{"compound": "SnSe:Na (N_Na = 10^17.5 cm⁻³, T_growth = 480 °C, anion share = 1)", "method": "HSE (33% exact exchange) defect energies in mass action", "remark": "in holes, at the solubility limit", "log₁₀ of the upper limit on doping in cm⁻³": 19.56}
{"compound": "BiAlTeO6", "space_group": "P312, no. 149", "method": "r²SCAN+D4", "closest approach in energy of the top valence band to the next lower band around the VBM [eV]": 1.27, "mh* along the lightest direction [m_e]": 0.47, "largest principal effective mass of holes [m_e]": 0.86, "energy separation between the highest and second-highest valence bands at the VBM k-point [eV]": 1.48}
{"compound": "Si: silicon with 3 Si and 1 H added, in charge state +1, structure c05041", "method": "Our DFT code (PBEsol)", "E_rel (start = 0) [eV]": 2.01}
{"compound": "NaBi5Re2O16", "space_group": "P-1, no. 2", "method": "r²SCAN+rVV10", "atomic volume [Å^3/atom]": 14.8}
{"compound": "Li3AuRe4O8F16", "space_group": "Pmm2, no. 25", "method": "r²SCAN+rVV10", "magnetization M [μB per atom]": 0.00}
{"compound": "SrAgSF", "space_group": "P4/nmm", "method": "HSE06", "calculated smallest direct gap [eV]": 2.32}
{"compound": "Mn4Ni5Sb4", "space_group": "P-4m2, no. 115", "method": "r2SCAN", "atomic volume [Å^3/atom]": 16.1}
{"compound": "CuI:Se (N_Se = 10^18.3 cm⁻³, T_growth = 350 °C, anion share = 0.6)", "method": "VASP (PBEsol with hybrid band edges)", "log10 of the hole concentration in cm⁻³": 18.90, "common logarithm of the compensating charge per cubic centimetre": 18.44}